According to HSE06 + spin-orbit coupling, the junction between AlAs<sub>0.0625</sub>Sb<sub>0.9375</sub> and GaSb, (110) orientation, at the in-plane lattice constant of GaSb has an electron barrier from the first layer into the second of -0.413 eV, a hole barrier from the first layer into the second of -0.475 eV, a computed first layer's gap of 1.481 eV and a computed second layer's gap of 0.593 eV.

According to r2SCAN+rVV10, NiAl(110) bonded to Ga<sub>2</sub>O<sub>3</sub>(010) (β-gallia structure) (remark: this method failed its lab check) has a work of separation of 2.86 J/m², a work of adhesion (at most twice the metal's surface energy) of 2.86 J/m² and a contact angle of 64 degrees.

At the r2SCAN meta-GGA level, a-Sr<sub>0.6</sub>Sm<sub>0.4</sub>O<sub>1.2</sub>/GaN (remark: a learned potential made the glass) shows an insulator density of 5.257 g/cm³ and an insulator's optical permittivity of 3.505.

According to r2SCAN with hybrid band edges, a-Sc<sub>0.7</sub>Ca<sub>0.3</sub>O<sub>1.35</sub>/4H-SiC (remark: a learned potential made the glass) has a hole barrier of 2.728 eV.

According to r2SCAN+rVV10, ZrSi<sub>2</sub>(021) [Cmcm]/Pb<sub>2</sub>O<sub>3</sub>(10-1) [P2<sub>1</sub>/c] (remark: this method failed a lab check: work of separation) has a work of separation of 3.52 J/m².

According to r2SCAN+rVV10, AuSn<sub>4</sub>(010) [Ccce]/TiSb<sub>2</sub>(110) [I4/mcm] has a work of separation of 1.43 J/m², a shortest distance across of 2.76 Å and a contact potential of -0.32 eV.

At the r2SCAN+rVV10 level, W(110) bonded to B-terminated MgB<sub>2</sub>(10−14) (aluminium diboride type) (remark: this method failed its lab check) shows a work of separation of 3.76 J/m², a work of adhesion (at most twice the metal's surface energy) of 3.76 J/m² and a contact angle of 92 degrees.

According to r2SCAN meta-GGA, a Pt<sub>3</sub>Zn contact to β-Ga<sub>2</sub>O<sub>3</sub>(100) has an interface energy of 1.68 J/m².

At the r2SCAN+rVV10 with HSE06 band edges level, a ZnGeAs<sub>2</sub>(100) [I-42d]/MgAl<sub>2</sub>O<sub>4</sub>(100) [Fd-3m] stack shows a valence offset (film less substrate) of 3.96 eV and a conduction offset (film less substrate) of -2.29 eV.

At the r2SCAN meta-GGA level, a crystalline Nb<sub>3</sub>ScN<sub>4</sub> gate electrode on a-HfO<sub>2</sub>, with 7 O/nm² at the interface (remark: a learned potential made the glass; this method failed its lab check) shows an effective work function of 5.214 eV.

According to r2SCAN with HSE06 band edges, a Hf<sub>2</sub>Cu contact to SiGe(110) (remark: this method failed its lab check) has an electron barrier of 0.59 eV and a hole barrier of 0.45 eV.

According to r2SCAN+rVV10, Ru(0001) on N-ended TaN(10−12) (tungsten carbide structure) has a work of separation of 3.07 J/m², a work of adhesion (at most twice the metal's surface energy) of 3.07 J/m², a contact angle of 93 degrees and a spacing of 1.57 Å.

At the r2SCAN+rVV10 with HSE06 band edges level, the MoTe<sub>2</sub>/WSe<sub>2</sub> vdW heterojunction shows an electron barrier from the lower sheet into the upper of -0.228 eV.

At the r2SCAN+rVV10 with HSE06 band edges level, a GaN(10-10) [P6<sub>3</sub>mc]/AlN(10-10) [P6<sub>3</sub>mc] stack shows a valence offset (film less substrate) of 0.79 eV and a conduction offset (film less substrate) of -1.66 eV. Experimentally, the interface of GaN with AlN has a valence band offset of 0.8 eV (in size, (0001) face) and a conduction band offset of 2.05 eV (in size, (0001) face).

At the r2SCAN meta-GGA level, a Hf contact to AlN(10-10) shows an interface energy of 0.34 J/m².

At the r2SCAN+rVV10 level, MoP(0001) [P-6m2]/GeSb<sub>2</sub>Te<sub>4</sub>(0001) [R-3m] (remark: this method failed a lab check: work of separation) shows a work of separation of 1.93 J/m².

According to r2SCAN meta-GGA, a LaSn gate electrode on a-HfO<sub>2</sub> (remark: a learned potential made the glass; this method failed a lab check: effective work function on HfO₂) has an effective work function of 3.335 eV.

At the r2SCAN+rVV10 with HSE06 band edges level, α-In<sub>2</sub>Se<sub>3</sub> monolayer (tetrahedral In down) in contact with Rh(111) (remark: this method failed a lab check: a barrier's change between two contacts, against spectra) shows an electron barrier of 0.54 eV and a hole barrier of 0.998 eV.

According to r2SCAN+rVV10, Ga<sub>2</sub>Te<sub>5</sub>(101) [I4/m]/Cu<sub>2</sub>SiSe<sub>3</sub>(010) [Cc] has a work of separation of 0.73 J/m², a shortest distance across of 2.46 Å and an interface dipole of -0.49 eV.

At the r2SCAN+rVV10 level, HfN(100) [Fm-3m]/BaCl<sub>2</sub>(100) [Pnma] (remark: this method failed a lab check: work of separation) shows a work of separation of 0.71 J/m².

According to r2SCAN+rVV10, TaC(100) [Fm-3m]/BaTiO<sub>3</sub>(100) [P4mm] (remark: this method failed a lab check: work of separation) has a work of separation of 1.53 J/m².

At the r2SCAN with HSE06 band edges level, an InBi contact to GaN(000-1) (remark: this method failed its lab check) shows an electron barrier of 2.04 eV and a hole barrier of 1.11 eV.

At the dielectric-dependent PBE0 level, a-Ga<sub>2</sub>Si<sub>2</sub>O<sub>7</sub>/WSe<sub>2</sub> monolayer (remark: a learned potential made the glass; this method failed its lab check) shows a computed insulator gap of 6.837 eV.

According to r2SCAN+rVV10, F-43m BN(100) on C2/c Li3TaO4(001) has a work of separation of 1.96 J/m², a shortest distance across of 1.39 Å and an interface dipole of 1.59 eV.

At the r2SCAN+rVV10 with HSE06 band edges level, a FeAs<sub>2</sub>(010) [Pnnm]/LaVO<sub>4</sub>(010) [P2<sub>1</sub>/c] stack shows a valence offset (film less substrate) of 2.86 eV and a conduction offset (film less substrate) of -0.93 eV.

According to HSE06 + spin-orbit coupling, AlAs0.8125P0.1875/Si0.03125Ge0.96875 on Ge(110) (remark: this method failed a lab check: barrier for electrons) has an electron barrier from the first layer into the second of 0.065 eV.

According to r2SCAN+rVV10 with HSE06 band edges, a PbO(100) [Pbcm]/Sr<sub>3</sub>SiO<sub>5</sub>(110) [P4/ncc] stack has a valence offset (film less substrate) of -0.12 eV and a conduction offset (film less substrate) of -2.83 eV.

According to r2SCAN+rVV10, Cr<sub>2</sub>AlC(0001) [P6<sub>3</sub>/mmc]/InSe(0001) [R3m] (remark: this method failed a lab check: work of separation) has a work of separation of 1.77 J/m².

According to r2SCAN+rVV10, Bi<sub>2</sub>Te<sub>3</sub>(0001) [R-3m]/GaN(110) [F-43m] has a work of separation of 0.36 J/m², a shortest distance across of 2.95 Å and an interface dipole of -0.37 eV.

According to r2SCAN+rVV10 with HSE06 band edges, a CdSe(10-10) [P6<sub>3</sub>mc]/Te<sub>2</sub>SO<sub>7</sub>(010) [Pmn2<sub>1</sub>] stack has a valence offset (film less substrate) of 3.12 eV and a conduction offset (film less substrate) of -0.25 eV.

According to r2SCAN with HSE06 band edges, a RhSi contact to AlGaN<sub>2</sub>(000-1) (remark: this method failed its lab check) has an electron barrier of 1.54 eV and a hole barrier of 2.65 eV.

At the r2SCAN+rVV10 with HSE06 band edges level, P42/mnm TaO2(101) on Cmc21 BaZnF4(110) (remark: this method failed a lab check: a barrier's change between two metals on one substrate) shows an electron barrier of 0.80 eV and a hole barrier of 6.36 eV.